Calculated properties

harmonic transition-state theory on optB88-vdW//rev-vdW-DF2 gives the reaction CH3N(CH2)CH2* → CH3N(CH)CH2* + H* on Al-terminated NiAl(100) (remark: the same calculation in rev-vdW-DF2 missed its lab check on barriers) a log10(k_1/s⁻¹), forward step, T = 200 °C of 2.5, a log10(k_1/s⁻¹), forward step, T = 300 °C of 4.6, a log10(k_1/s⁻¹), forward step, T = 400 °C of 6.0 and a lg(k_rev/s⁻¹) at 300 °C, site-normalised, unit coverages of 2.5. r2SCAN+rVV10 gives a C atom (in a molecule with no bond to the surface; bonded to 3 H and C; one of 2 alike) of intact adsorbed AlMe2(OiPr) on Ru(0001), with a full layer of H in fcc hollows (coverage 0.99 per nm²) (remark: at best metastable, as a reacted form is lower) a r(C-H) of 1.09 Å, an interatomic distance between bonded C atoms of 1.52 Å and a vertical position with respect to the top non-H surface atom prior to adsorption of 4.0 Å. binary-encounter-Bethe (BEB) theory on G0W0 levels//ωB97X-D3(BJ) predicts that gaseous ZnCl(iPr-amd) (name: chloro(N,N'-diisopropylacetamidinato)zinc) (remark: not checked against measurements) has a σ_ion (total, electron impact, 10 eV) of 0.313 Å², a σ_ion (total, electron impact, 12 eV) of 1.21 Å², a σ_ion (total, electron impact, 15 eV) of 4.32 Å², a σ_ion (total, electron impact, 20 eV) of 11.2 Å², a σ_ion (total, electron impact, 30 eV) of 21.4 Å² and a σ_ion (total, electron impact, 50 eV) of 30.1 Å². HSE06 gives Ti_Zn in cubic ZnS (most stable geometry for each charge state) (remark: not checked against measurements) a (1+/0) defect level above the top of the valence band of 1.88 eV, a ∂(ε(+1/0) − E_VBM)/∂P of -5 meV/GPa and a rate of change with pressure of E_C − E_T for the (+1/0) level of 68 meV/GPa. r2SCAN predicts that an O atom (bonded to 2 In and 2 Zn; 3.72 Å from the defect) at an O vacancy holding one H (charge -1; as H on metal; the missing O was bonded to 3 In; nearest metals In at 1.9 Å, In at 2.0 Å, In at 3.4 Å, In at 3.5 Å and Zn at 3.5 Å) in amorphous indium zinc oxide with an atomic In:Zn ratio of 5:1 (remark: not checked against measurements; a learned potential made the glass; it may ionize in a larger cell; metals trap two of the electrons, and in HSE06 such forms are almost never as stable as charge +1; without the cell's charged background, about 0.2 eV higher per unit of positive charge; with the core hole its sign may differ) has an initial-state O 1s core-level binding energy shift relative to the O average in the defect-free film of -0.15 eV and an initial-state ΔBE(O 1s) vs. the same atom without the defect of 0.07 eV. rev-vdW-DF2 gives an ordered monolayer of the carboxylic acid C19H38O2 (R-COOH → RCOO* + ½ H2, R = octadecyl) on clean Re(0001) single-crystal surface (molecular coverage 5.08 nm⁻², 1 per periodic cell) (remark: not checked against measurements) a reaction energy per molecule relative to the uncoated surface and gas-phase molecules (negative = favorable) of -2.81 eV, a reaction energy per unit area relative to the uncoated surface and gas-phase molecules (negative = favorable) of -14.3 eV/nm² and a bare-substrate work function of 5.25 eV. r2SCAN+rVV10 gives polar orthorhombic (Pca21) HfO2 with Ce on 12.5% of the cation sites ((001) film at +2% biaxial strain, one quasi-random Hf28Ce4O64 cell, uniform polarization reversal with the polar and spacer layers swapping roles) a mean anion–cation relative displacement of 0.499 Å and a path-averaged effective charge of an anion of -1.84 e. rev-vdW-DF2 predicts that the dissociation of adsorbed SiH2Br2 into adsorbed SiHBr2 and adsorbed H on the Si-terminated (021) surface of C49-TiSi2 (indexed with a < c < b) (remark: this method missed its lab check; the path may rise further; only an estimate, as no saddle converged) has an E_a from the adsorbed reactant of 0.34 eV and a transition-state energy relative to the gas-phase reactant of -0.06 eV. r2SCAN gives SiC (space group P63mc) (wurtzite structure, in tension along [2-1-10], other stresses relaxed) a transverse strain ε_[0001] under an applied tensile strain of 15% of -1.1 %, a transverse strain ε_[0001] under an applied tensile strain of 17.5% of -1.2 %, a transverse strain ε_[0001] under an applied tensile strain of 20% of -1.4 %, a transverse strain ε_[0001] under an applied tensile strain of 22.5% of -1.6 %, a transverse strain ε_[0001] under an applied tensile strain of 25% of -1.8 % and a transverse strain ε_[0001] under an applied tensile strain of 27.5% of -2.1 %. LAK on r2SCAN geometries gives an In atom (bonded to 6 O; to 5 O without the defect; 2.66 Å from the defect) at an O vacancy (charge 0; the missing O was bonded to 1 In and 2 Ga; nearest metals Ga at 1.5 Å, Ga at 1.7 Å, In at 2.7 Å, Ga at 3.3 Å and Zn at 3.6 Å) in a-InGaZnO (In:Ga:Zn = 3:2:1) (remark: such values missed their lab check, which had only other elements; a learned potential made the glass) a QCC C_Q for In-115 of 227 MHz. RPBE//rev-vdW-DF2 gives the atomic-Si-covered Al/Cu-terminated η2-CuAl(001) surface (axes b < c < a) (1.23 nm² of surface per periodic cell) (remark: not checked against measurements) an average formation energy per adsorbate at a coverage of 0.8 nm⁻², relative to gas-phase SiH4 and H2 of -0.25 eV, an average formation energy per adsorbate at a coverage of 2.4 nm⁻², relative to gas-phase SiH4 and H2 of -0.11 eV, an average formation energy per adsorbate at a coverage of 4.1 nm⁻², relative to gas-phase SiH4 and H2 of -0.04 eV, an average formation energy per adsorbate at a coverage of 10.6 nm⁻², relative to gas-phase SiH4 and H2 of 0.16 eV, an average formation energy per adsorbate at a coverage of 12.2 nm⁻², relative to gas-phase SiH4 and H2 of 0.16 eV and an average formation energy per adsorbate at a coverage of 14.6 nm⁻², relative to gas-phase SiH4 and H2 of 0.20 eV. RPBE on r2SCAN geometries gives Mo_i migration in Nb4N3 (space group I4/mmm) (remark: not checked against measurements; a lower path may be missing) a migration energy for three-dimensional diffusion of 2.54 eV and a solution energy at the highest saddle point, relative to bulk Mo of 9.39 eV. HSE06 predicts that a N_O-N_O pair in periclase (MgO) (charge +3, spin 1/2, about C2v symmetry, nucleus: O with 6 Mg at 1.91 to 2.18 Å, 3.03 Å from the atom with the most spin, mean of 2 alike) has a ¹⁷O principal hyperfine coupling constant (smallest in magnitude) of -0.30 MHz, a ¹⁷O HFC principal value A_ii (second largest in magnitude) of -0.45 MHz, a principal component of A(¹⁷O) with the largest absolute value of -3.66 MHz and a core correction A_1c to the ¹⁷O Fermi-contact hyperfine coupling of 0.67 MHz. HSE06 predicts that Au on Ga's site in wurtzite GaN (space group P63mc) (charge -1, spin 1/2, about C3v symmetry, nucleus: Ga with 4 N at 1.92 to 1.96 Å, 3.21 Å from the atom with the most spin, mean of 3 alike) (remark: the isotropic part lacks core polarization) has a ⁶⁹Ga A-tensor eigenvalue of least magnitude of -43.6 MHz, an intermediate-magnitude principal value of the ⁶⁹Ga hyperfine tensor of -46.3 MHz and a largest-magnitude principal value of the ⁶⁹Ga hyperfine tensor of -46.9 MHz. r2SCAN predicts that an O atom (bonded to 1 In, 1 Ga and 2 Zn; 2.54 Å from the defect) at an O vacancy holding two H (charge 0; as two H on metals; the missing O was bonded to 3 In and 1 Zn; nearest metals In at 2.0 Å, Zn at 2.3 Å, In at 2.5 Å, In at 2.5 Å and Zn at 2.6 Å) in amorphous In-Ga-Zn oxide (In:Ga:Zn = 2:1:3) (remark: not checked against measurements; a learned potential made the glass; with the core hole its sign may differ) has an initial-state O 1s core-level binding energy shift relative to the O average in the defect-free film of -0.65 eV and an initial-state ΔBE(O 1s) vs. the same atom without the defect of -0.39 eV. HSE06 predicts that a Ga vacancy near the SiO2/GaN(1-100) interface (depth 6.2 Å in GaN from interface 2, 4 N nearest neighbours) (remark: one site in one model; the defect moves or rebonds away from this site; this method missed its lab check; includes rebonding) has a vertical charge transition level above the GaN VBM (charge +3 → +2) of 1.94 eV, a lattice relaxation energy following the vertical +3 → +2 transition of 1.32 eV, a vertical charge transition level above the GaN VBM (charge +2 → +3) of -0.36 eV, a lattice relaxation energy following the vertical +2 → +3 transition of 0.97 eV and a total mass-weighted displacement, +3/+2 of 13.0 amu^½ Å. HSE06 on r2SCAN geometries predicts that an O atom (bonded to 4 In; 3.01 Å from the defect) at an O vacancy (charge 0; the missing O was bonded to 4 In; nearest metals In at 1.8 Å, In at 1.9 Å, In at 2.2 Å, In at 2.9 Å and In at 3.5 Å) in non-crystalline In2O3 (remark: such values missed their lab check; a learned potential made the glass; it may ionize in a larger cell) has a ¹⁷O quadrupole coupling constant (C_Q) of 2.20 MHz. rev-vdW-DF2//r2SCAN+rVV10 predicts that the reaction H2(g) + Cl* → H* + HCl(g) (exchange with a surface group; the molecule's H atom bonds to the surface group's Cl atom, and the rest of the molecule stays on the surface) at a surface Ga atom on otherwise clean GaP(110) (a neighbouring P bears H, 1.25 nm² cell) (remark: not checked against measurements; includes a rearrangement of the surface; that state lies past the path's highest saddle) has a ΔE_ads of the pre-reaction complex (negative when bound) of -0.11 eV. rev-vdW-DF2 predicts that adsorbed Hf(NH)Br3 on Hf/N-terminated HfN(100) has a d_N–H of the adsorbed species of 1.02 Å. harmonic transition-state theory on rev-vdW-DF2 predicts that the reaction AlH2(N(CH3)3)* → AlH(N(CH3)3)* + H* on Al/Cu-terminated θ-CuAl2(101) (remark: this method missed its lab check on barriers) has a log10(k_1/s⁻¹), forward step, T = 200 °C of 11.5, a log10(k_1/s⁻¹), forward step, T = 300 °C of 11.8, a log10(k_1/s⁻¹), forward step, T = 400 °C of 12.0 and a lg(k_rev/s⁻¹) at 300 °C, site-normalised, unit coverages of 10.0. r2SCAN+rVV10 predicts that CO2 adsorbed on bare Al(111) (coverage 0.91 per nm², intact) (remark: at best metastable, as a reacted form is lower in r2SCAN+rVV10; some Bader basins are ill defined) has a net atoms-in-molecules (Bader) charge on the adsorbate of -1.99 e. HSE06 predicts that Fe_i in zincblende ZnSe (q = +1, 3 unpaired spins) has a minimum principal value of the onsite force-constant tensor Φ_ii of the iron atom of 2.6 eV/Å², an on-site IFC of Fe (intermediate axis) of 2.6 eV/Å² and a largest eigenvalue of the on-site force-constant matrix of Fe of 3.6 eV/Å². HSE06 on r2SCAN geometries predicts that the recoil ejection of Cl from the surface of hydroxylated monoclinic HfO2(001), with 7.6 bridging OH per nm², then modified (added HCl: 5.7 per nm²) (kick along the outward normal to the Cl atom, which has no covalent bonds to the surface and is outermost, 1.06 nm² cell at 0 K) (remark: not checked against measurements; it's an ion on the surface but leaves neutral, so this includes moving an electron) has an unrelaxed removal energy of neutral Cl (all atoms fixed) of 5.52 eV. HSE06 ΔSCF on r2SCAN+rVV10 geometries predicts that a C atom (bonded to 3 H and N; one of 8 alike) of intact adsorbed Sn(NMe2)4 on clean (100) surface of germanium with p(2×2) ordering of buckled dimers (surface coverage 0.78 nm⁻²) (remark: its lab check passed, but had no case like this; at best metastable, as a reacted form is lower; less sure, as electrons probably drifted into a level that the hole pulls down) has a C 1s core ionization energy (relative to the vacuum level of the surface with no adsorbate, calibrated using one experimental peak) of 291.12 eV.